DFT results

Within HSE06 hybrid DFT, KNa2Bi [Fm-3m] is found to have a calculated bandgap energy of 0.5 eV. half-Heusler GdNiBi was studied in r2SCAN meta-GGA, where its C11 equals 180 GPa, its C12 equals 37.9 GPa and its C44 equals 41.8 GPa.